clean m-HfO2(001), N atom (bonded to N) of intact adsorbed N2, at a coverage of 0.95/nm² / r2SCAN on r2SCAN+rVV10 geometries (remark: the surface is metastable, as it has a lower form; less sure, as electrons probably drifted into a level that the hole pulls down) / Q_Bader of N (final state, incl. core-hole charge) -0.46 e / number of electrons gained by the adsorbate on core-hole formation from Bader analysis, which overestimates the charge transfer 0.60
wurtzite GaN in P63mc, Zn on Ga's site next to interstitial Be, charge +1 / r²SCAN / Q_N (Bader, single atom at r = 3.0 Å from the defect centre) -1.61 e / Q_Ga (Bader, single atom at r = 3.2 Å from the defect centre) 1.63 e / Q_Ga (Bader, single atom at r = 3.8 Å from the defect centre) 1.60 e / mean Bader charge per atom for 3 Ga atoms lying 3.9 Å from the defect center 1.62 e / Q_Ga (Bader, single atom at r = 4.8 Å from the defect centre) 1.62 e
bare Ru(0001) surface, N atom (bonded to H and 2 C, and to Ru of the surface) of intact adsorbed HNEt2, at a coverage of 0.99/nm² / r2SCAN on r2SCAN+rVV10 geometries / net Bader charge of the nitrogen atom in the ground state -1.12 e / Q_Bader of N (final state, incl. core-hole charge) -1.20 e / number of electrons gained by the adsorbate on core-hole formation from Bader analysis, which overestimates the charge transfer 0.47
β-Si3N4 (0001) with surface densities of 6.0 nm⁻² for NH2 and 6.0 nm⁻² for NH, N atom (in Cl4H3N2Si2; bonded to H, N and Si; accepting an H bond from N) of the adsorbed product of the step N-Si(SiCl3)Cl2* + N2H4 → N-Si(SiCl3)Cl(NHNH2)* + HCl (earlier: Si2Cl6 binds at N-H and loses Cl as HCl; SiCl3 = trichlorosilyl), at a coverage of 0.67/nm² / r2SCAN on r2SCAN+rVV10 geometries (remark: the product may have lower forms) / net Bader charge of the nitrogen atom in the ground state -1.19 e / Q_Bader of N (final state, incl. core-hole charge) -1.08 e / number of electrons gained by the adsorbate on core-hole formation from Bader analysis, which overestimates the charge transfer 0.13
additional N atom in a-W64B20N16, in one cell, at the highest saddle of the easiest endless path, with nearby atoms B 1.41, W 2.02, W 2.06 Å away / r²SCAN (remark: a learned potential made the glass) / net Bader charge of the nitrogen atom -1.68 e / estimated partial volume per N atom 6.1 Å³ / greatest distance moved by a host atom (one of the tungsten atoms) 0.75 angstrom
hydroxylated monoclinic ZrO2(-111) surface (4.5 bridging OH/nm²), N atom (in C6H18N3Ti; bonded to 2 C and Ti, and to Zr of the surface; one of 2 alike) of the adsorbed product of the step O-H* + Ti(NMe2)4 → O-Ti(NMe2)3* + HNMe2, at a coverage of 0.75/nm² / r2SCAN on r2SCAN+rVV10 geometries (remark: the product may have lower forms) / net Bader charge of the nitrogen atom in the ground state -1.28 e / Q_Bader of N (final state, incl. core-hole charge) -1.21 e / number of electrons gained by the adsorbate on core-hole formation from Bader analysis, which overestimates the charge transfer 0.23 / spread of the N 1s initial-state shifts across like atoms (highest minus lowest) 0.12 eV
hydroxyl-covered anatase TiO2(001) with a terminal OH density of 4.7 × 10¹⁴ cm⁻², N atom (in C4H13N2Si; bonded to 2 C and Si) of the adsorbed product of the step O-H* + SiH(NMe2)3 → O-SiH(NMe2)2* + HNMe2, at a coverage of 0.78/nm² / r2SCAN on r2SCAN+rVV10 geometries (remark: the real surface's full reconstruction is left out; the product may have lower forms) / net Bader charge of the nitrogen atom in the ground state -1.59 e / Q_Bader of N (final state, incl. core-hole charge) -1.34 e / number of electrons gained by the adsorbate on core-hole formation from Bader analysis, which overestimates the charge transfer 0.11
bare TiN(100), surface N atom (bonded to 5 Ti, and to Si of the adsorbate; 0.1 Å above the adsorbate-free surface's top heavy atom) beside intact adsorbed SiF2, coverage 0.86 per nm² / r2SCAN on r2SCAN+rVV10 geometries / net Bader charge of the nitrogen atom in the ground state -2.05 e / Q_Bader of N (final state, incl. core-hole charge) -1.65 e
wurtzite AlN in P63mc, Ga on Al's site next to Ti on Al's site, charge +1 / r²SCAN / Q_N (Bader, single atom at r = 1.2 Å from the defect centre) -1.96 e / Q_N (Bader, single atom at r = 2.1 Å from the defect centre) -2.14 e / mean Bader charge per atom for 2 N atoms lying 2.5 Å from the defect center -2.20 e / mean Bader charge per atom for 2 N atoms lying 3.0 Å from the defect center -2.14 e / Q_N (Bader, single atom at r = 3.3 Å from the defect centre) -2.20 e / Q_Al (Bader, single atom at r = 3.9 Å from the defect centre) 2.41 e
h-BN in P63/mmc, H(i)-C(B) pair, at the experimental lattice parameters, charge state 0 / r²SCAN / mean Bader charge per atom for 3 N atoms lying 1.7 Å from the defect center -1.84 e / mean Bader charge per atom for 2 B atoms lying 2.6 Å from the defect center 2.22 e / mean Bader charge per atom for 4 B atoms lying 2.7 Å from the defect center 2.22 e / Q_N (Bader, single atom at r = 2.7 Å from the defect centre) -2.21 e / mean Bader charge per atom for 3 B atoms lying 3.0 Å from the defect center 2.22 e / Q_N (Bader, single atom at r = 3.0 Å from the defect centre) -2.22 e
diamond-cubic Ge in Fd-3m, V(Ge)-N(Ge) pair, at the measured lattice, charge -1, atom: N with 3 Ge at 1.95 to 1.96 Å, part of the defect / r²SCAN (remark: the ground state's spin is unsure) / net Bader charge on N in the ground state -1.37 e
pristine InP(110), N atom (in C2H6N; bonded to 2 C, and to In of the surface) of the adsorbed product of the step Ti(NMe2)4 → Ti(NMe2)3* + NMe2*, at a coverage of 0.68/nm² / r2SCAN on r2SCAN+rVV10 geometries (remark: the product may have lower forms) / net Bader charge of the nitrogen atom in the ground state -1.24 e / Q_Bader of N (final state, incl. core-hole charge) -1.19 e / number of electrons gained by the adsorbate on core-hole formation from Bader analysis, which overestimates the charge transfer 0.32
amorphous SiO2 sandwiched between TiN(001) electrodes with 1.7 additional O atoms/nm², N atom (bonded to 4 Ti at 1.95 to 2.08 Å; 2.2 Å from the defect's centre; in the electrode's outer plane) at a Ti vacancy (in the electrode's outer plane) in a stack / r²SCAN (remark: one small model of the interface) / ground-state net Bader charge on the nitrogen atom -1.56 e
bare Ta(110) surface, N atom (bonded to 2 C and Si, and to Ta of the surface) of intact adsorbed SiMe3(NMe2), at a coverage of 0.81/nm² / r2SCAN on r2SCAN+rVV10 geometries / net Bader charge of the nitrogen atom in the ground state -1.48 e / Q_Bader of N (final state, incl. core-hole charge) -1.32 e / number of electrons gained by the adsorbate on core-hole formation from Bader analysis, which overestimates the charge transfer 0.39
bare C54-TiSi2(001), N atom (bonded to 2 C and Ti; one of 2 alike) of intact adsorbed Ti(NMe2)4, coverage 0.64 per nm² / r2SCAN on r2SCAN+rVV10 geometries (remark: the thin slab distorts; the surface is metastable, as it has a lower form; partly dissociated, with a bond stretched by over 18%) / net Bader charge of the nitrogen atom in the ground state -1.21 e / Q_Bader of N (final state, incl. core-hole charge) -1.17 e / number of electrons gained by the adsorbate on core-hole formation from Bader analysis, which overestimates the charge transfer 0.68
bare Co(0001) surface, N atom (bonded to 3 Si, and to Co of the surface) of intact adsorbed trisilylamine, at a coverage of 1.19/nm² / r2SCAN on r2SCAN+rVV10 geometries (remark: at best metastable, as a reacted form is lower) / net Bader charge of the nitrogen atom in the ground state -2.21 e / Q_Bader of N (final state, incl. core-hole charge) -1.73 e / number of electrons gained by the adsorbate on core-hole formation from Bader analysis, which overestimates the charge transfer 0.90